First-principles data

DFT (r2SCAN) gives Ga2Au2Mg2Y (R-3m) a mean Y Bader volume of 16.2 Å3, a mean Mg Bader volume of 6.9 Å3, a mean Au Bader volume of 34.5 Å3 and a mean Ga Bader volume of 20.3 Å3.
r²SCAN+rVV10 predicts that Zn2LaSr2As4 (C2/m) has a C46 of 3.7 GPa.
r²SCAN+rVV10 predicts that SrLa2GeN (P4/mmm) has a 4d-projected local density of states at the Fermi level per eV per strontium atom of 0.32, a 5d-projected local density of states at the Fermi level per eV per lanthanum atom of 0.72, a 4f-projected local density of states at the Fermi level per eV per lanthanum atom of 0.080, a 4s-projected local density of states at the Fermi level per eV per germanium atom of 0.008, a 4p-projected local density of states at the Fermi level per eV per germanium atom of 0.12 and a 2p-projected local density of states at the Fermi level per eV per nitrogen atom of 0.031.
DFT (r2SCAN) gives RuCrBaP2 (I-4m2) (remark: metallic, and in good metals electrons carry most of the heat) a bulk-to-shear modulus ratio of 1.82, a speed of sound (longitudinal) of 4.93 km s⁻¹, a sound velocity vT (shear mode) of 2.77 km s⁻¹, an average sound speed v_avg of 3.09 km s⁻¹, a Debye temperature θD of 338 K and a minimum lattice thermal conductivity of 0.79 W/(m·K).
DFT (r2SCAN) gives Au5Pd6Te (Immm) an E_form of -0.16 eV atom⁻¹.
r²SCAN+rVV10 predicts that Rb2S5 (P212121) has a shear modulus μ of 8.3 GPa, an E-modulus of 21.4 GPa, a Poisson's ratio of 0.28, a mass density of 2.83 g/cm3, a hydrostatic bulk modulus of 16.2 GPa and a universal elastic anisotropy index of 0.24. Experiment gives it a density of 2.628 g/cm³ (288 K).
r²SCAN+rVV10 gives SbBO3 (P-1) a C44 of 16.5 GPa, a C55 of 12.3 GPa, a C66 of 44.3 GPa, a C14 of 4.0 GPa, a C15 of -0.5 GPa and a C16 of -6.6 GPa.
DFT (r2SCAN) gives ordered LiMg0.5Hg2Cd0.5 (R-3m) a bulk resistivity times mean free path along the axis where the product is largest of 11.8 ×10⁻¹⁶ Ω m².